Computed values

gas-phase reaction Mo(NEt2)5 → MoH(NEt2)4 + EtN=CHMe
functional: r2SCAN-D4//PBE0-D3(BJ)
remark: not checked against measurements
ΔH_rxn at 298 K: 82.5 kJ/mol

reaction W(N(CH3)2)2* + H* → W(N(CH3)2)* + HN(CH3)2* on W(110)
functional: harmonic transition-state theory on r2SCAN+rVV10//rev-vdW-DF2
remark: the same calculation in rev-vdW-DF2 missed its lab check on barriers; no saddle was found on the path
lg(kf/s⁻¹) at 200 °C, site-normalised, unit coverages: -11.9
lg(kf/s⁻¹) at 300 °C, site-normalised, unit coverages: -7.3
lg(kf/s⁻¹) at 400 °C, site-normalised, unit coverages: -4.0
log10 of the reverse rate constant in s⁻¹ at 300 °C, per site at unit coverages: 8.7

adsorbed cyclo[CH2CH2CH2CHCH] on the Ni-terminated δ-Ni2Si(100) surface (axes b < a < c)
functional: rev-vdW-DF2
remark: this method missed its lab check on binding energies
harmonic-oscillator adsorption free energy at 10 Pa, 200 °C: -0.25 eV
harmonic-oscillator adsorption free energy at 10 Pa, 300 °C: 0.02 eV
harmonic-oscillator adsorption free energy at 10 Pa, 400 °C: 0.28 eV

amorphous Al2O3 with a surface OH density of 7.2 nm⁻², C atom (bonded to H and 2 C; one of 5 alike) of intact adsorbed benzaldehyde, adsorption density 0.90 nm⁻²
functional: r2SCAN on r2SCAN+rVV10 geometries
remark: one small patch, and a learned potential made the glass; the surface is metastable, as it has a lower form; less sure, as electrons probably drifted into a level that the hole pulls down
final-state partial charge on C from Bader analysis, including the charge of the core hole: -1.22 e
Bader electrons gained by the adsorbate upon core-hole creation (overestimates the charge transfer): 0.10

O-vacancy defect near the interface of an amorphous SiO2 film on amorphous InGaZnO4 (model #2), 2.1 Å into the amorphous InGaZnO4 from interface 2, total charge 0, reaction: the O vacancy + H2 → 2 H on its cations
functional: HISS + transition-state theory with a kT/h prefactor
remark: one path at one site in one model; the H2 is bound to the site; not checked against measurements
log10 k_−1 (k_−1 in s⁻¹, reverse step, ZPE-corrected) at 125 °C: -6.4
log10 k_−1 (k_−1 in s⁻¹, reverse step, ZPE-corrected) at 400 °C: 1.7

F⁻ formation from gaseous CHFI by electron-induced ion-pair dissociation, leaving CHI⁺
functional: PBE0-D3(BJ)//ωB97X-D3(BJ)
remark: not checked against measurements
0 K thermochemical limit for the reaction: 10.28 eV

SiO2 on the basal planes of 4H-SiC, O atom (bonded to 2 Si at 1.62 Å with an angle of 166°; 2.3 Å from the defect's centre; 1.8 Å into the amorphous SiO2 from the interface at the C face (000-1) of 4H-SiC) at interstitial H (charge 0; spin moment 1 μB; 0.3 Å into the amorphous SiO2 from the interface at the C face (000-1) of 4H-SiC) in a stack
functional: PBEsol ΔSCF on HSE06 geometries
remark: atoms' shifts narrowly missed their lab check; one small model of the interface; the mean of any spin-split line
O 1s core-electron binding energy shift (ΔCEBE), zeroed at the interior average of the amorphous SiO2 film without the defect: -0.35 eV

the aqueous cleavage of the Si-O bond of Si(OCH3)2(CH2CH2CH3)-OCH3 by OH⁻, 3 further explicit waters, etchant at 1 mol/L, associative path
functional: ωB97M-V/SMD//B3LYP-D4
remark: this method missed its lab check; the change with temperature is unreliable
largest free energy barrier at 80 °C measured from the reactants or any preceding minimum: 89.9 kJ/mol
lg(k/s⁻¹) per bond from Eyring theory at 80 °C and c(etchant) = 1 mol/L: -0.4

a-InGaZnO4 at a low density of 5.53 g/cm³, O atom (bonded to 2 Ga and 1 Zn; 3.16 Å from the defect) at interstitial H (charge -1; as H on metal; nearest metals Zn at 1.7 Å, In at 1.9 Å, Zn at 3.0 Å, Ga at 3.3 Å and Ga at 3.5 Å)
functional: LAK on r2SCAN geometries
remark: such values missed their lab check; a learned potential made the glass; usually not the lowest form at this charge
¹⁷O C_Q: 4.35 MHz

Sr and Si co-doped wurtzite AlN (12.5% and 12.5% of cation sites, respectively), cell and ions relaxed to zero stress, single Al36Sr6Si6N48 SQS cell
functional: HSE
static dielectric tensor component ε11 = ε22 at constant strain (3 ∥ c): 9.30
clamped static relative permittivity along the c axis: 10.22

baddeleyite-type HfO2, P incorporated on the Hf sublattice, charge -1, C1 symmetry, local vibrational mode: the only one
functional: RPBE at r2SCAN's lattice
remark: its lab check passed, but had no case like this; may lie within the host's longitudinal optical band
ω_harm: 815 cm-1

Si, Al–Fe defect pair (Al_Si–Fe_i), global-minimum configuration found for each charge state
functional: HSE
ε(0/+1) − Ev: 0.18 eV
rate of change with pressure of ET − EV for the (+1/0) level: -13 meV/GPa
pressure coefficient of EC − ε(+1/0): -5 meV/GPa

bare Ta(110) surface, ordered monolayer of the phosphonic acid C4H11O3P (R-PO(OH)2 → RPO3H* + ½ H2, R = butyl), 5.21 molecules/nm², 2 per cell
functional: BEEF-vdW on rev-vdW-DF2 geometries
remark: not checked against measurements
bare-substrate work function: 5.01 eV

gaseous Mo(NHSi(NH2)3)F5
functional: ωB97X-D3(BJ)
electric dipole magnitude: 6.30 D

O impurity at the fcc-Cu Σ13(431)[-111] STGB, area per solute atom of 0.98 nm²
functional: r²SCAN
remark: not checked against measurements
segregation energy of the interstitial solute to the free surface, referenced to an interstitial site in bulk Cu, most favourable site on either fracture surface (negative favours segregation): -2.08 eV

amorphous In-Ga-Zn-O (In:Ga:Zn = 2:3:1), O vacancy (charge +1; the missing O was bonded to 1 In and 2 Ga; nearest metals Ga at 1.8 Å, In at 2.1 Å, Ga at 2.6 Å, Ga at 3.4 Å and Ga at 3.7 Å)
functional: r²SCAN
remark: not checked against measurements; a learned potential made the glass; this form is never the stable one in HSE06
overall ESR hyperfine broadening from In, Ga and H nuclei (standard deviation σ): 168.7 mT
rms width of the whole ESR spectrum from In, Ga and H hyperfine coupling with the dominant nucleus omitted: 39.4 mT
effective fraction of the ~170-atom cell over which the spin is delocalised (participation ratio): 0.054

cyclo[CH(SiI2)CHCHCHCH](ads) → C5H5(ads) + SiI2(ads) over Si-terminated CoSi2 (111)
functional: harmonic transition-state theory on rev-vdW-DF2
remark: this method missed its lab check on barriers
log10 of the forward rate coefficient in s⁻¹ at 200 °C: 9.6
log10 of the forward rate coefficient in s⁻¹ at 300 °C: 10.3
log10 of the forward rate coefficient in s⁻¹ at 400 °C: 10.9
log10 of the reverse rate constant in s⁻¹ at 300 °C, per site at unit coverages: 8.9

Rh5Si3 [Pbam, orthorhombic]
functional: rev-vdW-DF2
top of the phonon spectrum, neglecting LO/TO splitting: 421 cm-1
phonon zero-point energy: 0.039 eV per atom
S_vib at 298 K per mole of formula units: 235.7 J/(mol K)

clean Ru(0001) surface, reaction Ta(NtBu)(NMe2)3 → C10H26N4Ta* + H* (by C-H scission; Ta(NtBu)(NMe2)3 = (tert-butylimido)tris(dimethylamido)tantalum) at a full inhibitor layer of aniline (bound by aniline → C6H6N* + ½ H2; 1.9 per nm²), 1.57 nm² surface unit cell, gas-phase pressure of 10 Pa
functional: transition-state theory on optB88-vdW//r2SCAN+rVV10
remark: not checked against measurements; with estimated vibrations
Arrhenius activation energy of the surface reaction starting from the adsorbed state at 250 °C: 0.63 eV
lg(k/s⁻¹) for the reaction starting from the adsorbed state, 250 °C: 2.8
log10 of the backward rate constant (s⁻¹) at 250 °C: 7.7
log10 of the reactive sticking probability at 250 °C: -5.9

clean Mo(110) surface, one impact of a neutral 25 eV Ar atom, normal incidence, impact parameters 0.87 Å to top-layer Mo and 0.84 Å to Mo at depth 2.1 Å, slab at 0 K, depth measured from the topmost host atom, positive inward
functional: r2SCAN molecular dynamics
remark: one trajectory, not a mean
E_kin,slab(t = 151.4 fs): 4.00 eV
E_kin,slab(t = 319.4 fs): 3.39 eV

aqueous [La(HO2)(OH)(H2O)6]⁺, distorted capped square antiprismatic, singlet, ligand bound by 1 O and 1 OH, protonated at coordinated O; ligand, in any protonation state: peroxide
functional: ωB97M-V/SMD//B3LYP-D4 with no outer waters
La–O(ligand) Wiberg bond index: 0.35
Wiberg bond order from La to the ligand's OH: 0.20
Wiberg index W_La–OH: 0.48
lowest La–O(H2O) WBI: 0.18
maximum La–OH₂ Wiberg bond index: 0.24

gas-phase DEA reaction SiF2(NiPr2) + e⁻ → SiF(NiPr2)⁻ + F
functional: PBE0-D3(BJ)//ωB97X-D3(BJ)
remark: not checked against measurements
0 K thermochemical limit for the reaction: 4.61 eV

reaction N2* → 2 N* on Sc/Si-terminated ScSi(010) (axes c < a < b)
functional: rev-vdW-DF2
remark: not checked against measurements
ΔEr (each adsorbed species calculated separately): -0.93 eV

post-reactive complex for In(CH3)3 + SiH2I2 → In(CH3)2I + SiH2ICH3 (ligand exchange, gas phase), multiplicity = 1
functional: ωB97M-V//ωB97X-D3(BJ)
remark: not checked against measurements
H − H(separated reactants) at 298 K: -148.9 kJ/mol